## Na₄In₄AsP₃ (P1, triclinic)
r2SCANh results
remark: doubtful: it includes the strain energy of another functional's geometry
excess enthalpy over a mechanical mixture of C2/m NaInP and C2/m NaInAs: 1.017 meV/atom